compound & space group & functional & result \\
\hline
CoFe3YLu & R3m & r2SCAN & ρ 8.51 g cm⁻³; E_compound − E_competing phases 25 meV per atom; cohesion energy 4.63 eV/atom; N(EF) 0.27 per eV per atom \\
KNaCuAu3 & R3m & r2SCAN & G 26 GPa; Young's modulus E 69 GPa \\
Rh2Eu & Fd-3m & r2SCAN & ΔHf -0.5 eV/atom \\
InPt7 & Fm-3m & r2SCAN & calculated E_gap 0.0 eV \\
Li2ZnMnF6 & R-3 & r2SCAN+U & ΔHf -2.9 eV/atom \\
elpasolite YNaRb2F6 & - & r2SCAN & ΔHf -3.6 eV/atom \\
BaPt & Pnma & r2SCAN & ΔHf -0.8 eV/atom \\
BaCsF3 & R3c & G0W0 from r2SCAN & lowest direct QP gap from one-shot GW starting from r2SCAN 9.40 eV; Eg,dir − Eg (G0W0 on r2SCAN) 0.00 eV \\